According to PET-OMat-S (machine-learned potential), MgZn5Se3Te3 (P3m1) has a bulk elastic modulus of 45 GPa.

At the PET-OMAD-S (machine-learned potential) level, ZnSiO₃ (Ibam, orthorhombic) (biaxially strained by -2.25% in the (001) plane) shows an energy relative to the unstrained structure of 1.392 meV atom⁻¹ and an average in-plane stress (σxx + σyy)/2 (tensile > 0) of -0.681 GPa.